Calculated properties

trigonal ZrNbGeS6 (space group P3m1, trigonal) was studied in r²SCAN+rVV10, where its average DOS within approximately ±0.2 eV of the Fermi level equals 0.280 states/eV per atom.

Within PBEsol+SOC, orthorhombic cesium platinum hydride CsPtH2 (space group Cmcm, orthorhombic) (in the unit cell of FrPtH2) (remark: doubtful: the k-mesh, or the interpolation on it, may be too coarse) is found to have an average DOS within approximately ±0.2 eV of the Fermi level of 0.154 states/eV per atom.

hexagonal Lu-Cu-Ga compound LuCuGa (space group P63/mmc, hexagonal) was studied in HISS+SOC, where its average DOS within approximately ±0.2 eV of the Fermi level equals 0.328 states/eV per atom.

Within HISS, tetragonal Lu4Ir2AgAuC2 (space group I4/mmm, tetragonal) is found to have an average DOS within approximately ±0.2 eV of the Fermi level of 0.202 states/eV per atom.

tetragonal Ta-Ti-W compound TaTi2W3 (space group P4/mmm, tetragonal) was studied in DFT-HSE06, where its average DOS within approximately ±0.2 eV of the Fermi level equals 1.141 states/eV per atom.

Within DFT-HSE06, cubic yttrium oxide Y4O (space group Pm-3m, cubic) (remark: doubtful) is found to have an average DOS within approximately ±0.2 eV of the Fermi level of 1.085 states/eV per atom.

LaIrZn (space group P-6m2) was studied in LAK, where its average DOS within approximately ±0.2 eV of the Fermi level equals 0.460 states/eV per atom.

rhombohedral NbZrCN (space group R3m, rhombohedral) (in the unit cell of VZrCN) was studied in DFT-r2SCAN, where its average DOS within approximately ±0.2 eV of the Fermi level equals 0.292 states/eV per atom and its average Fermi velocity equals 7.524 10⁵ m/s.